Simulation summary

Q: What does HSEsol give for monoclinic C14H10 [P21] (under 1.5 GPa pressure)?
A: The calculated direct band gap is 3.359 eV.

Q: What does DFT-LDA give for rhombohedral CaPtGe2 [R-3m]?
A: The average DOS within approximately ±0.2 eV of the Fermi level is 0.311 states/eV per atom and the Fermi-surface average of vF is 7.316 10⁵ m/s.

Task: estimate the GGA-PBEsol result for Ag3BiO4 [P1] (remark: doubtful).
Answer: formation energy -0.34 eV atom⁻¹

Q: What does r²SCAN give for A15 Nb3Al (-1.5% strain applied along the [001] axis)?
A: The calculated band gap Eg is 0.00 eV.
When unstrained Nb3Al (Pm-3n) is measured, the band gap is 0 eV (a metal, no gap).

Task: estimate the GGA-PBEsol result for tetragonal MgZnSiAl2 [I4mm].
Answer: spectral reflectance at 589 nm 67.79 %, optical constant n at 589 nm 5.193, imaginary refractive index (589 nm) 5.112 and imaginary refractive index (193 nm) 2.118

Task: estimate the SevenNet-l3i5 (machine-learned potential) result for orthorhombic Ag3CuAl2 [Amm2] (remark: without LO-TO splitting).
Answer: highest optical phonon frequency at Γ 244 1/cm

Task: estimate the r2SCAN+SOC result for monoclinic Y4AsSb2Se [P2/m].
Answer: average DOS within approximately ±0.2 eV of the Fermi level 0.235 states/eV per atom

Task: estimate the PET-OMat-S (machine-learned potential) result for tetragonal Nb5CrMn4 [P4/mmm].
Answer: formation energy -0.10 eV atom⁻¹

Task: estimate the LDA (VWN) result for trigonal NbMo5 [P-3m1].
Answer: average DOS within approximately ±0.2 eV of the Fermi level 0.531 states/eV per atom

Task: estimate the GGA-PBEsol result for orthorhombic TiTaCo5Pt [Pmm2].
Answer: bulk modulus 262 GPa

Task: estimate the PBEsol+U+SOC result for trigonal InCdTiCl6 [P312].
Answer: highest spin moment of any atom 0.831 μ_B and maximum on-site orbital magnetic moment (absolute value) 0.031 μ_B

Task: estimate the PBEsol+DMFT result for tetragonal HfTiCoIn [P4mm].
Answer: max. long-lived d moment (PM state) 0.441 μ_B, max. d-shell μ_inst 1.648 μ_B and mass enhancement m*/m 1.375

Task: estimate the MACE-MPA-0 (machine-learned potential) result for tetragonal VCoCd2 [P4/mmm].
Answer: Hill shear modulus 43.37 GPa, Hill Young's modulus EH 114.7 GPa, Γ-point frequency of the computational cell's topmost phonon branch 241.4 1/cm, Poisson's ratio νH in the Hill approximation 0.322, polycrystalline longitudinal elastic wave velocity vl 4.415 km s⁻¹ and transverse acoustic velocity vT in polycrystalline form 2.264 km s⁻¹

Task: estimate the GGA-PBEsol result for monoclinic Sr2Cu2ZrSe5 [C2/m] (+3% strain applied along the [010] axis).
Answer: calculated band gap Eg 0.00 eV

Task: estimate the GGA-PBEsol result for CrCdO6I [P-31c].
Answer: highest spin moment of any atom 2.553 μ_B and ΔE relative to the P312 configuration -0.197 meV/atom

Task: estimate the MACE-MPA-0 (machine-learned potential) result for CaFeCl5 [C2/c] (remark: not the ground state).
Answer: average volume per atom 26.7 Å³ per atom

Q: What does rev-vdW-DF2 give for NbMo2Se4Te2 [P-6m2] (+1.6% uniaxial strain along [11-20])?
A: The average DOS within approximately ±0.2 eV of the Fermi level is 0.480 states/eV per atom, the highest spin moment of any atom is 0.014 μ_B, the strain-induced change in total energy is 0.970 meV/atom and the uniaxial stress σ (positive in tension) is 0.526 GPa.

Task: estimate the HLE17 result for hexagonal perovskite CsVCl3.
Answer: calculated band gap Eg 2.06 eV

Task: estimate the r²SCAN result for CaCoGa6 [P4/mmm].
Answer: average DOS within approximately ±0.2 eV of the Fermi level 0.366 states/eV per atom

Q: What does r2SCANh give for rhombohedral SrGeF6 [R-3m]?
A: The calculated band gap Eg is 7.84 eV.

Q: What does r2SCAN+D3(BJ) give for α-N [Pa-3] (under 1.5 GPa pressure) (remark: doubtful: the pseudopotential, basis or grid may have caused an error)?
A: The electron effective mass m* is 1.37 m_0.

Task: estimate the HSE result for SrO2 [I4/mmm] (at 6 GPa).
Answer: relative volume change -6.170 %

Q: What does DFT-LDA give for Co7Al [Fm-3m]?
A: The net magnetic moment μ is 1.15 μB per atom.

Task: estimate the GGA-PBEsol result for monoclinic SrLaO4 [C2/m] (C2/m ordered phase, 54% dissimilar pairs).
Answer: average DOS within approximately ±0.4 eV of the Fermi level 0.863 states/eV per atom and ΔE relative to the Cm configuration -11.05 meV/atom